Computed values

At the PBEsol+U+V (U and V by linear response) level, alpha-Sr2VO4 in I4/mmm (element: V) shows a largest moment of an atom by PBEsol+U+V of 0.79 μB.
According to PBEsol+U+V (U and V by linear response), Li4Ni3Mn3W2O16 in Cm (element: Mn) has a largest moment of an atom by PBEsol+U+V of 3.34 μB.